Computed values

r2SCAN+rVV10 predicts that a single Sn adatom on the Au(111) surface has a closest Au separation at the energetically most favourable adsorption site of 2.70 Å, an adatom height at the lowest-energy site, relative to the outermost atom of the clean surface of 2.08 Å, a net Bader charge at the lowest-energy adsorption site of 0.70 e, an adatom spin moment magnitude (Hirshfeld) at the preferred adsorption site of 0.00 μ_B and an energy in the hcp hollow less that in the fcc hollow of 0.091 eV.